{"formula": "Cu3Ag", "sg": "Pmmn", "xc": "DFT (r2SCAN)", "average DOS within approximately ±0.2 eV of the Fermi level [states/eV per atom]": 0.315}
{"formula": "Co2NbRu2Ti", "sg": "Imm2, No. 44", "xc": "OFR2", "average DOS within approximately ±0.2 eV of the Fermi level [states/eV per atom]": 1.240}
{"formula": "In2GaAs3", "sg": "Immm", "xc": "DFT (PBEsol)", "average DOS within approximately ±0.2 eV of the Fermi level [states/eV per atom]": 0.553}
{"formula": "BC2V6", "sg": "R-3, No. 148", "case": "(0001) plane strained biaxially by -0.5%", "xc": "DFT (PBEsol)", "average DOS within approximately ±0.2 eV of the Fermi level [states/eV per atom]": 0.815, "energy relative to the unstrained structure [meV atom⁻¹]": 1.011, "half-trace of the in-plane stress tensor (compression negative) [GPa]": -2.588}
{"formula": "ReV4", "sg": "I4/m, No. 87", "xc": "DFT (r2SCAN)", "average DOS within approximately ±0.2 eV of the Fermi level [states/eV per atom]": 1.072}
{"formula": "Co5Pd", "sg": "P-3m1, No. 164", "case": "lattice parameters set to Ir5Pd values", "xc": "DFT (PBEsol)", "average DOS within approximately ±0.2 eV of the Fermi level [states/eV per atom]": 1.341, "spin polarization ratio near the Fermi energy [%]": -73.36, "largest on-site spin moment [μB]": 1.900}
{"formula": "Os3W", "sg": "Pmmn, No. 59", "xc": "HSE12s+SOC", "average DOS within approximately ±0.2 eV of the Fermi level [states/eV per atom]": 0.698}
{"formula": "SnSiAs2", "sg": "I-42d", "xc": "LAK", "remark": "doubtful: it relaxed to a cell whose proportions differ from the given one's by over 8%", "average DOS within approximately ±0.2 eV of the Fermi level [states/eV per atom]": 0.135}
{"formula": "Hf2Ir3CuSi4", "sg": "P-4m2", "xc": "optB86b-vdW", "average DOS within approximately ±0.2 eV of the Fermi level [states/eV per atom]": 0.587}
{"formula": "AlAuB4", "sg": "P6/mmm", "case": "on the lattice of MgAuB4", "xc": "MS2", "average DOS within approximately ±0.2 eV of the Fermi level [states/eV per atom]": 0.131}
{"formula": "Fe7InN2", "sg": "Fm-3m, No. 225", "case": "(001) plane strained biaxially by +1.5%, remaining dimensions unchanged", "xc": "DFT (PBEsol)", "average DOS within approximately ±0.2 eV of the Fermi level [states/eV per atom]": 1.231, "spin polarization ratio near the Fermi energy [%]": -43.76, "largest on-site spin moment [μB]": 3.012, "energy relative to the unstrained structure [meV atom⁻¹]": 4.612}
{"formula": "Pb3Sr", "sg": "Pm-3m, No. 221", "xc": "mBEEF", "remark": "doubtful", "average DOS within approximately ±0.2 eV of the Fermi level [states/eV per atom]": 0.481, "avg. Fermi velocity vF [10⁵ m/s]": 4.735}
{"formula": "InLa2Te", "sg": "Pmmm, No. 47", "xc": "DFT (r2SCAN)", "average DOS within approximately ±0.2 eV of the Fermi level [states/eV per atom]": 0.734, "avg. Fermi velocity vF [10⁵ m/s]": 3.507, "energy relative to the Cmcm phase [meV atom⁻¹]": 86.50}
{"formula": "Ti4FeRh", "sg": "P4/mmm", "case": "-0.5% uniaxial strain along [110]", "xc": "LAK", "average DOS within approximately ±0.2 eV of the Fermi level [states/eV per atom]": 0.700}
{"formula": "FeNi3Ag", "sg": "Cmcm", "xc": "DFT (PBEsol)", "average DOS within approximately ±0.2 eV of the Fermi level [states/eV per atom]": 0.844, "spin polarization ratio near the Fermi energy [%]": -63.41, "modulus of rigidity (Hill average) [GPa]": 75.44, "VRH-averaged elastic modulus E [GPa]": 200.2, "largest on-site spin moment [μB]": 2.954, "polycrystalline Poisson's ratio ν (Hill average)": 0.327}
{"formula": "CoGa4RuSc3", "sg": "P-6, No. 174", "xc": "DFT (PBEsol)", "average DOS within approximately ±0.2 eV of the Fermi level [states/eV per atom]": 0.594}
{"formula": "Co2WZn", "sg": "P4/mmm, No. 123", "xc": "WC", "average DOS within approximately ±0.2 eV of the Fermi level [states/eV per atom]": 0.699, "avg. Fermi velocity vF [10⁵ m/s]": 4.118, "modulus of rigidity (Hill average) [GPa]": 114.4, "VRH-averaged elastic modulus E [GPa]": 296.0, "single-crystal elastic constant C11 [GPa]": 412.0, "single-crystal elastic constant C12 [GPa]": 140.8}
{"formula": "Al2Cu5Ti3", "sg": "P4/mmm, No. 123", "xc": "DFT (PBEsol)", "remark": "doubtful", "average DOS within approximately ±0.2 eV of the Fermi level [states/eV per atom]": 0.954}
{"formula": "Lu4AsTe3", "sg": "Cmmm", "xc": "HSE12s", "average DOS within approximately ±0.2 eV of the Fermi level [states/eV per atom]": 0.343}
{"formula": "FeGe2HfMn", "sg": "I-4m2, No. 119", "xc": "DFT (r2SCAN)", "average DOS within approximately ±0.2 eV of the Fermi level [states/eV per atom]": 0.390, "spin polarization ratio near the Fermi energy [%]": -6.39, "largest on-site spin moment [μB]": 3.225}
{"formula": "Co6MoTi", "sg": "P-6m2, No. 187", "xc": "SCAN", "average DOS within approximately ±0.2 eV of the Fermi level [states/eV per atom]": 0.750}
{"formula": "CuGe2MnSr", "sg": "I-4m2, No. 119", "case": "+3% axial strain along [001] at fixed cross-section", "xc": "HSEsol", "average DOS within approximately ±0.2 eV of the Fermi level [states/eV per atom]": 0.227, "spin polarization ratio near the Fermi energy [%]": 24.31, "largest on-site spin moment [μB]": 4.233}
{"formula": "NW2", "sg": "P4_2/mnm, No. 136", "xc": "DFT (PBEsol)", "average DOS within approximately ±0.2 eV of the Fermi level [states/eV per atom]": 0.635}
{"formula": "Sc4SnC2Se", "sg": "P-6m2", "xc": "DFT-LDA", "average DOS within approximately ±0.2 eV of the Fermi level [states/eV per atom]": 0.264}
{"formula": "Hf3OSi", "sg": "Cmcm, No. 63", "case": "external pressure of 1.5 GPa", "xc": "DFT (PBEsol)", "average DOS within approximately ±0.2 eV of the Fermi level [states/eV per atom]": 0.306}
{"formula": "Al2CuTi2", "sg": "R3m, No. 160", "case": "uniaxial strain ε = +1% along [0001]", "xc": "DFT (r2SCAN)", "average DOS within approximately ±0.2 eV of the Fermi level [states/eV per atom]": 0.698, "energy relative to the unstrained structure [meV atom⁻¹]": 1.223, "uniaxial stress σ (positive in tension) [GPa]": 2.338}
{"formula": "tetragonal YC2", "sg": "I4/mmm", "case": "+1% uniaxial strain along [110]", "xc": "PBEsol+SOC", "average DOS within approximately ±0.2 eV of the Fermi level [states/eV per atom]": 0.249, "avg. Fermi velocity vF [10⁵ m/s]": 9.446, "energy relative to the unstrained structure [meV atom⁻¹]": 0.853, "uniaxial stress σ (positive in tension) [GPa]": 2.072}
{"formula": "Be2Hf", "sg": "P6/mmm, No. 191", "case": "uniaxial strain ε = +2.25% along [11-20]", "xc": "DFT (PBEsol)", "average DOS within approximately ±0.2 eV of the Fermi level [states/eV per atom]": 0.554, "avg. Fermi velocity vF [10⁵ m/s]": 4.746, "energy relative to the unstrained structure [meV atom⁻¹]": 4.515, "uniaxial stress σ (positive in tension) [GPa]": 4.995}
{"formula": "Hg2MgSSe2", "sg": "P-3m1, No. 164", "xc": "DFT-LDA", "average DOS within approximately ±0.2 eV of the Fermi level [states/eV per atom]": 0.388}
{"formula": "PdSn4", "sg": "Ccce, No. 68", "case": "(001) plane strained biaxially by +3%", "xc": "OFR2", "remark": "doubtful", "average DOS within approximately ±0.2 eV of the Fermi level [states/eV per atom]": 0.363}
{"formula": "Al4CoNbNi2", "sg": "P4/mmm, No. 123", "xc": "DFT-LDA", "average DOS within approximately ±0.2 eV of the Fermi level [states/eV per atom]": 0.482, "spin polarization ratio near the Fermi energy [%]": -7.32, "largest on-site spin moment [μB]": 0.685}
{"formula": "HfIn2Rh4Si", "sg": "P4/mmm, No. 123", "xc": "rev-vdW-DF2", "average DOS within approximately ±0.2 eV of the Fermi level [states/eV per atom]": 0.489}